Computed values

- Heusler InLuPd2: anisotropic Eliashberg theory in PBEsol anisotropic Eliashberg Tc 0.4 K
- Au2ZnZr [P4/mmm, No. 123]: anisotropic Eliashberg theory in PBEsol anisotropic Eliashberg Tc 0.9 K
- Cd3Pt [I4/mmm, No. 139]: anisotropic Eliashberg theory in PBEsol anisotropic Eliashberg Tc 0.0 K
- Mo3Ti4Zn [Im-3m, No. 229]: anisotropic Eliashberg theory in PBEsol anisotropic Eliashberg Tc 12.1 K
- Ac3Ir [C2/m, No. 12]: anisotropic Eliashberg theory in PBEsol anisotropic Eliashberg Tc 1.0 K
- Mg2TlGa [Fm-3m]: anisotropic Eliashberg theory in PBEsol anisotropic Eliashberg Tc 2.3 K
- GeLaSi [I-4m2, No. 119]: anisotropic Eliashberg theory in PBEsol anisotropic Eliashberg Tc 4.4 K
- ordered Ba0.75Sr0.25 [P6_3/mmc, No. 194]: anisotropic Eliashberg theory in PBEsol anisotropic Eliashberg Tc 0.3 K